First-principles data

Y2Co2Ru in C2/c was studied in r2SCAN meta-GGA, where its Co–Co nearest-neighbor distance equals 2.45 Å, its nearest-neighbour Co–Ru distance equals 2.45 Å and its nearest-neighbour Y–Co distance equals 2.83 Å.